Computed values

| Crystal | Symmetry | Case | Functional | Remark | Result |
|---|---|---|---|---|---|
| alpha-cristobalite SiO₂ (101) surface carrying 4.9 × 10¹⁴ single silanols/cm² | - | band of the O-H stretch of hydrogen-bonded OH bonded to Hf and Si (one mode per cell) at the reacting site before the step O-HfCl3* + MeNH2 → O-HfCl2(NHMe)* + HCl (earlier: HfCl4 binds at O-H and loses Cl as HCl), A_cell = 1.6 nm² | rev-vdW-DF2 | such values missed their lab check in r2SCAN+rVV10 | harmonic wavenumber 3392 cm-1 |
| Si(100)-(2×1), with one H on each dimer atom | - | gain peak (mostly the symmetric C-H stretch of CH3 bonded to C) in the infrared difference spectrum (after less before, reacting groups only, field normal to the surface, 20 cm-1 line width) of the step Si-H* + Ir(acac)3 → Si-Ir(acac)2* + Hacac, 1.2 nm² cell | r2SCAN+rVV10 | the product may have lower forms | harmonic wavenumber 3019 cm-1 |
| AlN(101̄0) slab with a single H adsorbed on every top-layer N and a single OH on every top-layer Al | - | band of the bend of OH bonded to Al (mixed with the Al-O stretch of OH bonded to Al; 4 modes per cell) at the reacting site before the step O-H* + HfCl4 → O-HfCl3* + HCl, A_cell = 0.9 nm² | PBEsol | - | harmonic wavenumber (intensity-weighted mean) 831 cm-1 |
| HfO₂ | Pca2₁, orthorhombic | carbon replacing oxygen paired with a hydrogen interstitial, charge +3, at a 3-fold site of O, C1 symmetry, local vibrational mode: the 3rd highest of 5, a bend or wag of H across its bond to C | RPBE at r2SCAN's lattice | - | harmonic wavenumber 1168 cm-1 |